crystal  symmetry  functional  remark  top zone-centre optical mode [cm-1]
Ti3CN2  Cmcm  MACE-MPA-0 (machine-learned potential)  without LO-TO splitting  630
IrCo7Ni2  C2/m  MACE-MPA-0 (machine-learned potential)  without LO-TO splitting  252
ordered TaW0.8Mo0.2  P4/mmm  PBEsol  without LO-TO splitting  231
Ru2AlSi  P4/mmm  PET-OMAD-S (machine-learned potential)  without LO-TO splitting  388
ordered MoSi0.5Ge1.5  Cm  PBEsol  without LO-TO splitting  347
RhCo3Pt  R3m  PBEsol  without LO-TO splitting  278
half-Heusler ZrPdGe  F-43m  PBEsol  without LO-TO splitting  219
LaPtPdAl2  P4/nmm  PBEsol  without LO-TO splitting  320
TaAlN2  P3m1  PET-OMat-S (machine-learned potential)  without LO-TO splitting  889
Sc5Ga2N7  C2/m  PBEsol  without LO-TO splitting  628
HfZrAs2S2  Imm2  PBEsol  without LO-TO splitting  319
YScGa  Pnma  PBEsol  without LO-TO splitting  240
BaRuZnP  P4/nmm  PBEsol  without LO-TO splitting  381
CuAl8  I4/mmm  PBEsol  without LO-TO splitting  318
Pt5NiCu6  Immm  PET-OMat-S (machine-learned potential)  without LO-TO splitting  228
ZrNb2Mo  P4/mmm  MACE-MPA-0 (machine-learned potential)  without LO-TO splitting  196
BaVSn2F8  P-1  SevenNet-l3i5 (machine-learned potential)  without LO-TO splitting  394
ordered In0.5Al0.5Se  C2/c  MACE-MPA-0 (machine-learned potential)  without LO-TO splitting  381
ordered PdGe0.5Si0.5  P4mm  PET-MAD-S 1.6 (machine-learned potential)  without LO-TO splitting  315
HfTiAsP  P-3m1  PET-MAD-S 1.6 (machine-learned potential)  without LO-TO splitting  393
ScZr5N6  C2/m  SevenNet-l3i5 (machine-learned potential)  without LO-TO splitting  468
Co2PdNi4  R-3m  MACE-MPA-0 (machine-learned potential)  without LO-TO splitting  271
MgScGa  P-62m  MACE-MPA-0 (machine-learned potential)  without LO-TO splitting  304
ordered Sr0.5Ca1.5Ge  Pmc21  PBEsol  without LO-TO splitting  215
SrCoRuGe2  I-4m2  PET-OMat-S (machine-learned potential)  without LO-TO splitting  291
Rb2AgCoCl6  P-3m1  WC  without LO-TO splitting  340
PtAg8  I4/mmm  PBEsol  without LO-TO splitting  166
CaScSe2  R-3m  PET-MAD-S 1.6 (machine-learned potential)  without LO-TO splitting  238
Mg4YCu2  R-3m  PBEsol  without LO-TO splitting  300
Ca2Zn3Al  Cm  PBEsol  without LO-TO splitting  275
TaNbWSi6  Fmm2  MACE-MPA-0 (machine-learned potential)  without LO-TO splitting  385
In3GaAl2N6  C2  PET-OMat-S+D3(BJ) (machine-learned potential)  without LO-TO splitting  689